crystal	space group	method	result	expt.
Ba4Ag3Ge20	Pm-3n	r2SCAN	longitudinal sound speed cl 4.01 km/s; shear-wave speed 2.12 km/s; Debye temp. 244 K	Debye temperature = 240 K (type-I clathrate, diffraction, single-crystal XRD ADPs)
palmierite-type tristrontium phosphate	-	SCAN	computed Eg (direct) 6.53 eV	-